{"formula": "ScHf2Ge4VSe12", "sg": "P3", "xc": "r²SCAN+rVV10", "E_f [eV/atom]": -0.90}
{"formula": "tetragonal TaCr15LaSr15O64", "sg": "P-4", "xc": "DFT-r2SCAN", "E_f [eV/atom]": -2.60}
{"formula": "trigonal Co2MnSi2", "sg": "P-3m1", "xc": "DFT-r2SCAN", "E_f [eV/atom]": -0.31}
{"formula": "monoclinic WIn18N20", "sg": "P21/m", "xc": "DFT-r2SCAN", "E_f [eV/atom]": -0.10}